DFT results

compound  symmetry  functional  highest polar longitudinal frequency [cm-1]
Na2Ba2UO2S4  P-1  DFT-r2SCAN  727